Calculated properties

Ti8CN3 (P2/m), +3% uniaxial strain along [010] by r²SCAN → calculated band gap 0.00 eV
K2TiWO6 (P4/mmm) by HSE03 → calculated band gap 0.00 eV
LiLaSnP2 (Pmmm) by WC → calculated band gap 0.00 eV
Cu5NiSn2 (Pmm2), +2.4% uniaxial strain along [001] by GGA-PBEsol → calculated band gap 0.00 eV
cubic Rb3Bi, +0.8% uniaxial strain along [110] by GGA-PBEsol (remark: doubtful: the gap is so narrow that the bands may be crossed or inverted) → calculated band gap 0.06 eV
SnMgO2 (Pm), at 1.5 GPa by HSE06 → calculated band gap 1.52 eV
ScGa2AlO6 (Cm), at 10 GPa by GW (G0W0@PBE) → calculated band gap 5.23 eV
Al2SnWO8 (Cm) by HSE06@PBE → calculated band gap 3.82 eV
GeBi4Te7 (P-3m1) by HSE06@PBE → calculated band gap 0.66 eV; vs expt.: band gap 0.22 eV (0 K)
ordered Sc0.25Al0.75N (Pm-3m), +3% uniaxial strain along [110] by GGA-PBEsol → calculated band gap 1.73 eV
LiBiWO6 (Imma) by r2SCAN+rVV10 → calculated band gap 1.89 eV
SnHfO2S (P4/mmm), at 4 GPa by HSE06@PBE → calculated band gap 1.16 eV